At the r2SCAN meta-GGA level, substitutional P on the N site (P(N)) in Ti3ZnN (Cmcm) (site fraction 1/6) shows an electronic density of states near the Fermi level (within about 0.4 eV) of 0.642 states/eV per atom.